Calculated properties

r²SCAN ΔSCF on HSE06 geometries gives an O atom (bonded to 2 Ge at 1.72 to 1.79 Å with an angle of 138°; 3.4 Å from the defect's centre; 0.5 Å into the amorphous GeO2 from the interface) at a Ge dangling bond (backed by three Ge) (charge -1; 0.5 Å into the Ge from the interface) in a stack of GeO2 on Ge(111) (remark: atoms' shifts narrowly missed their lab check; one small model of the interface) an O 1s CLS vs. mean BE inside defect-free a-GeO2 of -1.23 eV.